Simulation summary

Q: What does r²SCAN+rVV10 give for F-43m ScPtSb(110) on P63/mmc BN(0001)?
A: The work of separation is 0.36 J/m², the shortest distance across is 3.51 Å and the interface dipole is 0.54 eV.

Task: estimate the r²SCAN+rVV10 result for Ga(010) on rutile-type MgF2(110) (remark: this method failed a lab check: a work of adhesion's change between two substrates).
Answer: work of separation 0.40 J/m², work of adhesion (at most twice the metal's surface energy) 0.40 J/m² and contact angle 134 degrees